Task: estimate the r²SCAN result for the (310) surface of MgTa4C5 (I4/m).
Answer: work function 3.8 eV

Q: What does r²SCAN give for the (211) surface of Ni2ZnGe (Fm-3m) (no spin)?
A: The work function is 4.7 eV.

Q: What does r²SCAN give for the (21-31) surface of Zr2WOs3 (R-3m)?
A: The work function is 3.9 eV.

Task: estimate the r²SCAN result for the (107) surface of Ba2Ru2Cu4As5 (I4/mmm).
Answer: work function 4.0 eV

Q: What does r²SCAN give for a (112)-oriented surface of orthorhombic Ac₃Cu₄Si₄ (Immm, orthorhombic)?
A: The work function is 3.3 eV.

Task: estimate the r²SCAN result for a (116)-oriented surface of tetragonal BaLa₂Ni₆B₆C₃ (I4/mmm, tetragonal) (without spin polarization).
Answer: work function 3.2 eV

Q: What does r²SCAN give for a (112)-oriented surface of orthorhombic TaWMoAl (Pmmm, orthorhombic)?
A: The work function is 4.2 eV.

Task: estimate the r²SCAN result for a (0001)-oriented surface of rhombohedral Hf₃C₂S₂ (R3̄m, rhombohedral).
Answer: work function 6.4 eV